DFT results

CrOCl, 2D form / PBEsol+U / largest atomic spin magnetic moment 3.056 μB
La$_6$IrO$_{12}$ [R-3] / WC / largest atomic spin magnetic moment 1.376 μB
UNI [P4/nmm] / r²SCAN+D3(BJ) / largest atomic spin magnetic moment 1.618 μB
SrFeAlSe$_4$ [P4/nbm] / PBEsol / largest atomic spin magnetic moment 3.436 μB
CuSiO3 [Pmma], -2.4% biaxial strain in the (001) plane / HSE06+D3(BJ) (remark: not the ground state) / largest atomic spin magnetic moment 0.747 μB
SrCrF$_6$ [R-3m] / rSCAN / largest atomic spin magnetic moment 2.024 μB
BaVCl$_6$ [R-3], up-up-down spin configuration / HSE06 / largest atomic spin magnetic moment 1.028 μB
EuCu$_9$Sn$_4$ [I4/mcm] / PBE+U / largest atomic spin magnetic moment 6.730 μB
cubic perovskite KMnCl$_3$ / PBEsol+SOC / largest atomic spin magnetic moment 4.331 μB / maximum magnitude of the site-projected orbital moment 0.004 μB; vs experiment: KMnCl3 (α, Pnma): ordered moment = 4.6 μB (for Mn)
NiPtO3 [R-3] / TPSS / largest atomic spin magnetic moment 1.499 μB
W$_2$VSe$_4$Te$_2$ [P3m1] / HSE06+D3(BJ) / largest atomic spin magnetic moment 1.290 μB
AgCrP$_2$S$_6$ [P2/c] / HSE12s (remark: not the ground state) / largest atomic spin magnetic moment 3.121 μB
hexagonal Gd$_2$O$_3$ [P-3m1], (11-20)-plane biaxial strain: +0.8% / HSE06 / largest atomic spin magnetic moment 6.845 μB
CrRuFe2P4 [Pm] / r²SCAN / largest atomic spin magnetic moment 1.390 μB
PdNiF$_6$ [R-3], moments aligned in the same direction / HSE06 / largest atomic spin magnetic moment 1.752 μB
C$_8$H$_{12}$Cl$_4$N$_4$O$_2$V$_2$ [P-1] / HSE06+D3 / largest atomic spin magnetic moment 1.049 μB